Computed values

crystal & case & method & remark & result \\
\hline
the gas-phase reaction SiCl3I → SiCl3 + I & - & CCSD(T)//PBE0-D3(BJ) & - & molar reaction enthalpy at 298 K 300.1 kJ mol⁻¹ \\
interstitial O in amorphous In-Ga-Zn oxide (In:Ga:Zn = 1:4:1) & at a site where it rests at charge 0 as a peroxide ion, with O bonded to Ga at 1.85 Å, and O bonded to Ga at 1.87 Å, Ga at 2.26 Å, Fermi level at the conduction band minimum, against ½O2 & r2SCAN meta-GGA & a learned potential made the glass; not checked against measurements, and a related check on crystals missed; one site in one model & energy required to form the defect in charge state 0 0.72 eV \\
α-cristobalite SiO2(101) with a surface Si–CH3 density of 4.9 nm⁻² & Cl atom (bonded to Al; one of 3 alike) of intact adsorbed AlCl3, θ = 0.61 nm⁻² & PBEsol ΔSCF on r2SCAN+rVV10 geometries & its lab check passed, but had no case like this & Cl 2p3/2 binding energy (referenced to the vacuum level of the adsorbate-free surface, calibrated to one measured line) 203.95 eV \\
gaseous SeMe(iPr)⁺ & doublet, cation of: isopropyl(methyl)selenium & ωB97X-D3(BJ) & - & zero-point energy correction 3.581 eV \\
adsorbate-free Ru (0001) facet & Ti atom (in Cl3Ti; bonded to 3 Cl, and to Ru of the surface) of the adsorbed product of the step TiCl4 → TiCl3* + Cl*, θ = 0.99 nm⁻² & PBEsol ΔSCF on r2SCAN+rVV10 geometries & its lab check passed, but had no case like this; its calibration, in a metal, may not carry over; the product may have lower forms; less sure for a transition metal in a compound & binding energy of the Ti 2p3/2 photoemission line (zero at the Fermi level, calibrated using one measured line) 454.52 eV \\
gaseous GaEtCl2 & name: dichloro(ethyl)gallium & ωB97M-V without VV10//ωB97X-D3(BJ) & - & permanent dipole moment 3.05 D \\
Si,Ce-codoped polar orthorhombic HfO2 (Pca2₁) with 6.25% Si and 6.25% Ce on the cation sites & zero pressure, one Hf28Si2Ce2O64 SQS & r2SCAN+rVV10 & - & effective coordination number of Si 4.3; average bond length of Si 1.711 Å; effective coordination number of Hf 6.5; average bond length of Hf 2.122 Å; effective coordination number of Ce 6.6; average bond length of Ce 2.257 Å \\
Si & substitutional Be atom, charge -2, Td symmetry, local vibrational mode: the only one, 3-fold degenerate & r2SCAN meta-GGA & - & harmonic frequency 589 1/cm; harmonic vibrational frequency (64-site supercell, single k-point) 603 1/cm \\